DFT results

PBEsol ΔSCF on HSE06 geometries gives an O atom (bonded to 2 Si at 1.61 to 1.66 Å with an angle of 133°; 5.2 Å from the defect's centre; 1.6 Å into the amorphous SiO2 from the interface) at a regular Si-Si bond with added F (charge -1; 0.4 Å into the Si from the interface) in a stack of model 3 of the SiO2/Si(001) interface (remark: atoms' shifts narrowly missed their lab check; one small model of the interface; the passivant doesn't stay bonded at the defect; the named bond stays whole, and another breaks) a ΔBE (O 1s, same atom, with defect minus without) of -0.54 eV, an O 1s chemical shift due to initial-state effects, relative to the same atom in the defect-free system of -0.58 eV and a ΔEB^final(O 1s), screening term only, vs. the same atom without the defect of 0.04 eV.
ωB97M-V without VV10//ωB97X-D3(BJ) gives gaseous Ti(MeCp)Br3 (name: tribromo(methylcyclopentadienyl)titanium) (remark: not checked against measurements) an orientationally averaged static electronic polarizability of 24.6 Å^3.
PBEsol + Landauer transport gives the 43° asymmetric boundary in hcp ruthenium where an (-6 4 2 11) plane meets an (3 -2 -1 -1) plane (remark: the same calculation in r2SCAN missed its lab check) an AR of 0.814 fΩ m², an average reflection probability R for electrons incident from the (-6 4 2 11) grain of 59.7 %, an average reflection probability R for electrons incident from the (3 -2 -1 -1) grain of 53.9 % and an area-normalized Landauer conductance of 0.6978 ×10¹⁵ S/m².
DD-r2SCAN gives Co at the Ti position in anatase (titania) (in its lowest form at each charge) (remark: not checked against measurements) a V_rel (q = -2, EF = VBM) of 3.8 Å^3 and a relaxation volume for q = -2, EF at the CBM of 4.3 Å^3.
PBEsol gives Se-doped wurtzite Zn0.67Mg0.33O (8.33% anion substitution) (stress-free, one quasi-random Zn32Mg16O44Se4 cell) (remark: the same calculation in r2SCAN+rVV10 missed its lab check) an ion-clamped dielectric constant perpendicular to c of 4.50 and an ε∞ parallel to c of 4.67.
ωB97M-V//ωB97X-D3(BJ) predicts that the entrance-channel complex of the gas-phase HfCl4 + SiH(CH3)3 → HfHCl3 + SiCl(CH3)3 exchange reaction (singlet) (remark: not checked against measurements) has a relative enthalpy ΔH at 298 K (isolated reactants taken as zero) of -31.3 kJ/mol.
rev-vdW-DF2//r2SCAN+rVV10 gives the reaction O-Sn(NMe2)3* + O3 → O-Sn(NMe2)2(NMeCH2-OOOH)* (oxidant's insertion; following O-H* + Sn(NMe2)4 → O-Sn(NMe2)3* + HNMe2; the grafted Sn is bonded to one O of the surface) on low-cristobalite SiO2(101) with 4.9 single silanol groups per square nanometre (1.63 nm² cell) (remark: not checked against measurements) a reaction energy relative to the separated reactants of -2.18 eV and a product energy referenced to the separated reactants, at the energetically preferred site found of -2.42 eV.
optB88-vdW//rev-vdW-DF2 predicts that Al(dmap)(CH3) adsorbed on Al-terminated θ-CuAl2(001) (dmap: 1-dimethylamino-2-propoxide) (remark: the same calculation in rev-vdW-DF2 missed its lab check) has a ΔEf (vs. Al(s), CH4(g), H2O(g), NH3(g), H2(g)) of 1.92 eV.